Sr3LuIrO6 [R-3c, #167] by r²SCAN -> field gradient Vzz (Ir) 4.31 ×10²¹ V/m², field gradient's asymmetry (Ir) 0.00, quadrupole coupling size (Ir) 85.0 MHz, highest NQR line (Ir) 42.5 MHz
RbScAu2Sb2 [P-3m1, #164], 197Au Mössbauer spectrum by r²SCAN+rVV10 -> quadrupole splitting (Au) 3.29 mm/s, field gradient Vzz (Au) 31.0 ×10²¹ V/m², field gradient's asymmetry (Au) 0.00
GaAlSbAs [R3m, #160], mobile holes (h⁺) by HSE06+SOC -> highest power factor over relaxation time (300 K) 3.7 ×10¹⁰ W/(m K² s), highest power factor over relaxation time (600 K) 13 ×10¹⁰ W/(m K² s), highest power factor over relaxation time (900 K) 26 ×10¹⁰ W/(m K² s)
Ti2Pd8Au [C2/m, #12] by r²SCAN -> quadrupole coupling size (Au) 84.9 MHz, highest NQR line (Au) 45.7 MHz
IrInGe [P4/nmm, #129] by r²SCAN -> field gradient Vzz (Ir) 1.60 ×10²¹ V/m², field gradient's asymmetry (Ir) 0.00, quadrupole coupling size (Ir) 31.6 MHz, highest NQR line (Ir) 15.8 MHz
Na2HgGaF8 [Cmmm] by r²SCAN -> quadrupole coupling size (Hg) 51.2 MHz, highest NQR line (Hg) 26.4 MHz
Mn2IrSi [I-4m2, #119] by r²SCAN+SOC -> orbital moments (spins along b, Ir) 0.028 μB, orbital moments (spins along b, Si) -0.001 μB, orbital moments (spins along [1 0 0.35], Si) -0.002 μB
Cs2Ce2HfS6 [C2/m, #12] by r²SCAN+rVV10 shifted to the HSE06 gap -> refractive index at 589 nm (perpendicular to the ab plane) 2.00, refractive index at 589 nm (along b) 2.14, refractive index at 589 nm (along a) 2.14
Sr2Nb2O7(010) covered by NbPd3(001) by r²SCAN+rVV10 with HSE06 band edges (remark: this method failed a lab check: a barrier's change between two metals on one substrate) -> electron barrier 0.03 eV
Ni14RhPt [Amm2, #38] by r²SCAN -> field gradient's asymmetry (Rh) 0.56, field gradient Vzz (Pt) -2.94 ×10²¹ V/m², field gradient's asymmetry (Pt) 0.67
tetragonal Cu2S, mobile holes (h⁺) by r²SCAN+SOC (remark: The undoped crystal's own electrons and holes change the coefficient by 10 μV/K or more up to 10¹⁹ per cm³ at 900 K, and the second set's often at heavier doping and lower temperature too. Those values, of which some even have their sign reversed, hang on the gap, and on giving electrons and holes the same relaxation time. r2SCAN usually makes a gap too narrow. HSE06 gives these bands a gap of 1.73 eV) -> Seebeck coefficient at 300 K (doping 1e+20 per cm³) 294 μV/K, Seebeck coefficient at 300 K (doping 1e+21 per cm³) 137 μV/K
PtAg2Au6 [C2/m] by r²SCAN -> field gradient Vzz (Pt) 2.16 ×10²¹ V/m², field gradient's asymmetry (Pt) 0.60